fcc Cu / hybrid DFT (HSE06) (remark: not checked against measurements) / resistivity–mean free path product, constant-λ approximation 6.58 ×10⁻¹⁶ Ω m²
adsorbed BH2OC(CF3)(CHC(CF3)(O)) on Ir(211) / detailed balance with unit sticking on optB88-vdW//rev-vdW-DF2 (remark: the same calculation in rev-vdW-DF2 missed its lab check on binding energies; a bond is so stretched that an adsorbate may be little more than its pieces; some starts fell apart, so it may be short-lived) / log10 k_des(200 °C) in s⁻¹ -11.1 / log10 k_des(300 °C) in s⁻¹ -6.0 / log10 k_des(400 °C) in s⁻¹ -2.5
α-quartz SiO2 (P3221), F replacing O complexed with a Si vacancy defect, charge -1, atom: F with 1 Si at 1.58 Å, part of the defect / PBEsol ΔSCF on r²SCAN geometries (remark: such values missed their lab check, which had only other elements) / F 1s core-level binding energy shift relative to substitutional F on the O site in charge state +1 -4.44 eV
oxygen-deficient antipolar Pbca HfO2 with cation fractions of 3.12% Al and 3.12% Gd compensated by vacancies at 1.56% of the oxygen positions, fully relaxed, single Hf30AlGdO63 SQS / r²SCAN+rVV10 (remark: not checked against measurements) / E − E_Pca2_1 -21.0 meV per formula unit
W-for-Mo substitution in a suspended 2H Janus MoSSe monolayer / r²SCAN+rVV10 / thermodynamically stable charge state with the Fermi level at mid-gap 0.00 e
dissociation of gaseous InCl(NH2)2⁻ into InCl(NH2)⁻ and NH2 / ωB97M-V//ωB97X-D3(BJ) (remark: not checked against measurements) / energy of dissociation at 0 K 1.54 eV
beta-SiC, Sc replacing Si, net charge -1 per defect, number density 1 x 10^20/cm^3, scattering by free charge carriers excluded / HSE06 (partly with r²SCAN force constants) + T-matrix and Boltzmann transport (remark: the same calculation in r2SCAN missed its lab check on dopants that give free carriers; the defect's scattering is probably a little low; may not be converged in the phonon mesh; from a small supercell, whose images affect the defect strongly) / lattice thermal conductivity κ_L at 300 K for a boundary mean free path of 20 nm 31.4 W/(m·K) / lattice thermal conductivity κ_L at 300 K for a boundary mean free path of 100 nm 70.9 W/(m·K) / lattice thermal conductivity κ_L at 300 K for a boundary mean free path of 1000 nm 125 W/(m·K)
*CH2C(CH)O + *O → *CH2C(C)O + *OH on Ru(10-11) / RPBE//rev-vdW-DF2 / activation barrier with respect to the separately adsorbed reactants 1.42 eV
pristine C54 TiSi2(001), surface Ti atom (bonded to 7 Si, and to N of the adsorbate; 0.2 Å above the adsorbate-free surface's top heavy atom; one of 2 alike) beside reacted Sn(NMe2)4 (split into C2H6NSn (on Si and Ti), 2 × C2H6N (on Ti) and C2H6N (on Si)), adsorbate coverage of 0.64 per nm² / r²SCAN ΔSCF on r²SCAN+rVV10 geometries (remark: its lab check passed, but had no case like this; the thin slab distorts; the surface is metastable, as it has a lower form; other products may be lower) / XPS chemical shift of Ti 2p3/2 from the substrate component 0.82 eV / initial-state part of BE(Ti 2p3/2) − BE(substrate Ti 2p3/2) 1.10 eV / final-state relaxation term in BE(Ti 2p3/2) − BE(substrate Ti 2p3/2) -0.28 eV
H_i point defect near the interface of a-Al2O3 on a-SiO2, on the a-SiO2 side, 1.5 Å from interface 2, bonds: 1 O at charge +1, 1 Al at charge -1 / TASK (remark: one site in one model; a metastable level in HSE06; the H stays a proton, with its electrons on the stack's own atoms; the same calculation in HSE06 missed its lab check) / (+1/0) charge transition level above the a-Al2O3 VBM 4.83 eV / (0/-1) charge transition level above the a-Al2O3 VBM 1.46 eV
the gas-phase silylation Al(CH3)3 + Si2H6 → Al(SiH3)(CH3)2 + SiH3CH3 / transition-state theory with Eckart tunneling on r²SCAN-D4//ωB97X-D3(BJ) (remark: not checked against measurements) / log10 rate constant (cm3 molecule-1 s-1, 100 °C, high-P limit) -31.2 / log10 rate constant (cm3 molecule-1 s-1, 200 °C, high-P limit) -27.7 / log10 rate constant (cm3 molecule-1 s-1, 300 °C, high-P limit) -25.4 / log10 rate constant (cm3 molecule-1 s-1, 400 °C, high-P limit) -23.7
bare W(110), reaction C3H9Si* + H2O → C3H10Si + OH* at a full inhibitor layer of chlorotrimethylsilane (bound by SiMe3Cl → SiC3H9* + Cl*; 2.0 per nm²), 1.48 nm² cell, gas at 10 Pa / transition-state theory on optB88-vdW//r²SCAN+rVV10 (remark: r2SCAN+rVV10 missed its lab check on layers' densities and losses; the products lie above the transition state) / log10 of the reactive sticking probability at 250 °C -1.7
a-InGaZnO4 (cooling rate 3 K/ps), O atom (bonded to 2 In, 1 Ga and 1 Zn; 2.70 Å from the defect) at an O vacancy holding two H (charge 0; as two H on metals; the missing O was bonded to 1 In, 1 Ga and 1 Zn; nearest metals Zn at 2.1 Å, In at 2.1 Å, Zn at 2.7 Å, Ga at 3.0 Å and Ga at 3.1 Å) / DFT (r2SCAN) (remark: such values missed their lab check; a learned potential made the glass) / C_Q(¹⁷O) 4.63 MHz / asymmetry parameter η of the electric field gradient tensor 0.48
imidazole adsorbed on bare Mo(110), undissociated, 0.89 molecules/nm² / vdW-DF2 / shortest bond length between an C atom of the adsorbate and an Mo atom of the surface 2.25 Å
Ti(C6H6)(NH2)* fragmentation step giving Ti(NH2)* + C6H6* on a TiN(100) slab with an N/Ti mixed termination / RPBE//rev-vdW-DF2 / reaction barrier measured from the adsorbed reactant 1.77 eV
bixbyite In2O3 (Ia-3), Cd on In's site, in its lowest form at each charge / hybrid DFT (HSE06) (remark: the supercell may bias an open shell's anisotropy; not checked against measurements) / min. slope of formation energy vs. (001) biaxial tensile strain across orientational variants of the defect, charge 0 -39 meV/% / upper bound over defect orientations of the formation energy change per unit tensile biaxial strain in the (001) plane, defect charge 0 -24 meV/% / minimum ∂E_form/∂ε over orientations, uniaxial tension along [110] with lateral relaxation, charge state 0 -26 meV/% / rate of change of the formation energy with uniaxial-stress tensile strain along [110], q = 0, highest value over orientations 10 meV/%